Calculated properties

- CaZn<sub>3</sub>SeTe<sub>3</sub> in R3m: PBEsol theoretical smallest valence-to-conduction band gap at the same k-point 1.293 eV
- SnGeSeTe in R3m, +3% biaxial strain in the (0001) plane, other dimensions held: r2SCAN theoretical smallest valence-to-conduction band gap at the same k-point 0.715 eV
- InAl<sub>3</sub>Sb<sub>2</sub>P<sub>2</sub> in P3m1, +1.5% uniaxial strain along [1-100]: MGGAC theoretical smallest valence-to-conduction band gap at the same k-point 1.129 eV
- 4H-SiC in P63mc, at 15 GPa: QSGW theoretical smallest valence-to-conduction band gap at the same k-point 4.804 eV; vs expt.: SiC (cubic, F-43m) at ambient pressure: smallest direct gap 6.0 eV (300 K)